When C3H5CdNO2S (P212121) is calculated with r2SCAN+rVV10 shifted to the HSE06 gap, the direct absorption onset at α = 1 μm⁻¹ is 4.94 eV, the theoretical onset–gap separation (E_onset − E_gap) is 0.41 eV, the direct absorption onset at α = 10 μm⁻¹ is 5.31 eV, the α_direct at λ = 589 nm is 0.00 per μm and the ideal PCE at 0.5 μm absorber thickness (direct transitions only) is 0.0 %.
We ran r2SCAN+rVV10 shifted to the HSE06 gap on C32H28CuN4O8 (P-1, no. 2) and found that its theoretical onset–gap separation (E_onset − E_gap) is 0.38 eV, its direct absorption onset at α = 10 μm⁻¹ is 2.51 eV, its α_direct at λ = 589 nm is 0.00 per μm and its ideal PCE at 0.5 μm absorber thickness (direct transitions only) is 11.2 %.
When Ti3TaMo (C2/m, no. 12) is calculated with DFT-r2SCAN, the minimum titanium–molybdenum bond distance d_min is 2.66 angstrom, the minimum tantalum–molybdenum bond distance d_min is 2.70 angstrom and the nearest-neighbour spacing d(Ti–Ti) is 2.83 angstrom.
We ran DFT-r2SCAN on Y3Cu2Sn4 (C2/m, no. 12) and found that its avg. Bader vol. (Y) is 17.3 Å^3, its avg. Bader vol. (Cu) is 16.4 Å^3 and its avg. Bader vol. (Sn) is 31.0 Å^3.
We ran DFT-r2SCAN on Y4SbAsS2 (P2/m, no. 10) and found that its bulk elastic modulus is 82 GPa.
We ran r2SCAN+U+rVV10 on Sr2PbMnCl8 (P2/m, no. 10) and found that its theoretical bandgap energy is 4.17 eV.
We ran r2SCAN+rVV10 on K4SnSiS6 (P1) and found that its avg. Bader vol. (K) is 21.9 Å^3, its avg. Bader vol. (Sn) is 18.8 Å^3, its avg. Bader vol. (Si) is 6.0 Å^3 and its avg. Bader vol. (S) is 37.2 Å^3.
We ran DFT-r2SCAN on ScRh2B2 (I4/mmm) and found that its worst-axis resistivity scaling figure of merit ρ0 × λ is 13.9 ×10⁻¹⁶ Ω m².